First-principles data

formula  symmetry  case  method  remark  result
NbV3O8  Cm  Fe substituting for V (site 2 of 3), 16.7% Fe  hybrid DFT (HSE06)  doubtful: the cell isn't fully relaxed  N(E) within ~0.4 eV of E_F 0.003 states/eV per atom; total spin magnetic moment of the cell 9 μB; largest single-site spin moment (m_max) 3.456 μB
intermetallic RhCo2NiAl4(10-10) surface  R-3m  4.7-Å-thick slab  hybrid DFT (HSE06)  -  N(E) within ~0.2 eV of E_F 0.315 states/eV per atom; spin polarization near E_F 21.25 %; largest single-site spin moment (m_max) 1.879 μB
ordered In0.875Ga0.125S  Pm  substitutional Si impurity at the In site (site 5 of 5), x_Si = 14.3%  DFT (PBEsol)  -  calculated energy of the lowest unoccupied state relative to the highest occupied state 0.000 eV
L12 TiPt3(311) surface  -  3.5-Å-thick slab  r2SCAN+SOC  doubtful: it includes the strain energy of another functional's geometry  surface energy γ 2.32 J m-2
intermetallic HfGaAl(001) surface  P4/nmm  7.0-Å-thick slab  r2SCAN+D3(BJ)-ATM  -  surface energy γ 1.89 J m-2
Ca2Pd4Ga3Sb (calcium palladium gallium antimonide)  P-4m2  neutral Ga vacancy (4-fold site), vs. pure elements, 30 atoms/cell  r2SCAN+SOC  doubtful: it includes the strain energy of another functional's geometry  formation energy 0.70 eV
intermetallic Ni3In  P63/mmc  substitutional Ag impurity at the Ni site, x_Ag = 8.33%  DFT (r2SCAN)  -  lattice parameter a 5.352 angstrom; lattice parameter c 4.242 angstrom; average distance from the impurity site to the 12 nearest atoms 2.671 angstrom; ΔV/V (per-atom volumes) 3.442 %
Sc4CoNi3  P4/mmm  (110) surface, 4.4 Å film  DFT (PBEsol)  -  surface energy γ 1.44 J m-2
Y2AlGaO6 (yttrium aluminum gallium oxide)  P21/c  -  DFT (PBEsol)  -  cell volume per atom 10.5 Å3/atom
intermetallic ScPt5Zn4(101) surface  P4/mmm  11.4-Å-thick slab  DFT (PBEsol)  -  E_vac − E_F 4.59 eV
intermetallic NiCu(001) surface  C2/m  3.8-Å-thick slab  DFT (r2SCAN)  -  net magnetic moment μ 0.30 μ_B/atom
HfTaSe3Te  P3m1  substitutional I impurity at the Te site, 1 in every 4 substituted  vdW-DF3-opt2  -  N(E) within ~0.4 eV of E_F 0.364 states/eV per atom
wurtzite zinc telluride  P63mc  substitutional Fe impurity at the Zn site, x_Fe = 25%  r2SCAN+rVV10  -  total spin magnetic moment of the cell 3.929 μB; largest single-site spin moment (m_max) 3.459 μB
chalcopyrite silver indium telluride  -  substitutional Pb impurity at the In site, 1 in every 8 substituted  DFT (r2SCAN)  doubtful: the k-mesh, or the interpolation on it, may be too coarse  lattice parameter a 6.568 angstrom; lattice parameter c 12.83 angstrom
intermetallic Y4Au3Zn  P4/mmm  -  r2SCAN+rVV10  -  N(E) within ~0.4 eV of E_F 0.596 states/eV per atom
Au8Cu6InGa  Cmmm  -  SevenNet-l3i5 (machine-learned potential)  doubtful: it relaxed to a cell whose proportions differ from the given one's by over 8%  cell volume per atom 15.9 Å3/atom
intermetallic MgLaCuZn  F-43m  neutral Cu antisite on the Mg site, vs. pure elements, 32 atoms/cell  rMS-RPBEl  doubtful: it includes the strain energy of another functional's geometry  formation energy 1.06 eV
intermetallic MoMn2Al  P4/mmm  -  DFT (r2SCAN)  doubtful; without LO-TO splitting  maximum zone-center phonon frequency (no LO-TO splitting) 298 cm^-1
Cs2BeO2  C2/m  -  GW (G0W0 from r2SCAN)  -  calculated max. energy gap near E_F 4.056 eV; calculated energy of the lowest unoccupied state relative to the highest occupied state 4.056 eV
Ti3Sn  Pm-3m  La substituting for Ti, 1 in 24  BEEF-vdW  -  energy of substitution 1.11 eV
Ca2Zn3GaGe4 (calcium zinc gallium germanide)  C222  substitutional Cd impurity at the Zn site (4-fold site), 1 in every 9 substituted  DFT (r2SCAN)  -  N(E) within ~0.4 eV of E_F 0.201 states/eV per atom
Ca2SCl2  R-3m  ultrathin sheet, 1-layer  HSE06+D3  -  ionization potential 7.80 eV
intermetallic Zr2Pt9Sn  P4/mmm  substitutional Cu impurity at the Pt site (site 2 of 4), 1 in every 18 substituted  PET-OMat-S (machine-learned potential)  -  energy of substitution 1.09 eV
Pb4SnSe2Te3(100) surface  I4mm  6.7-Å-thick slab  hybrid DFT (HSE06)  -  average distance from each atom to its closest neighbor 2.845 angstrom; separation of the film's two opposite outermost atomic planes 4.571 angstrom; minimum atomic pair distance r_min 2.616 angstrom
BaGaAlTe4  P4/nbm  -  DFT (PBEsol)  doubtful  static k value 12.0
InGa2P2Sb  Cm  (010) surface, 4.1 Å film  sX-LDA  -  ionization potential 5.72 eV
intermetallic TiPt9Pd2  P4/mmm  substitutional In impurity at the Pd site, 1 in every 4 substituted  DFT (r2SCAN)  -  N(E) within ~0.4 eV of E_F 0.953 states/eV per atom
Sr2CaGa2Ge2 (strontium calcium gallium germanide)  Immm  -  PET-OMat-S (machine-learned potential)  -  ΔH_f -0.56 eV per atom
intermetallic Au3Ag(100) surface  I4/mmm  6.1-Å-thick slab  DFT (r2SCAN)  -  average distance from each atom to its closest neighbor 2.857 angstrom; separation of the film's two opposite outermost atomic planes 4.109 angstrom; minimum atomic pair distance r_min 2.828 angstrom
intermetallic Zr2CrZn(110) surface  P4/mmm  11.5-Å-thick slab  r2SCAN+rVV10  -  E_vac − E_F 4.26 eV
In4AlAs5  Cm  -  DFT (r2SCAN)  -  calculated max. energy gap near E_F 0.481 eV; calculated energy of the lowest unoccupied state relative to the highest occupied state 0.481 eV
D03-ordered triiron aluminide  -  substitutional Au impurity at the Al site, 1 in every 8 substituted  DFT (r2SCAN)  -  energy of substitution 1.36 eV